1. Mg2Si in Fm-3m, +1% uniaxial strain along [111]: HSE06 theoretical VBM–CBM gap 0.5 eV; vs experimental value: unstrained Mg2Si (antifluorite, Fm-3m): band gap = 0.77 eV (0 K, indirect)